| Crystal | Symmetry | Functional | Average interlayer spacing [angstrom] |
|---|---|---|---|
| Ca1 I3 Tl1 | P2₁/m | r2SCAN+rVV10 | 7.052 |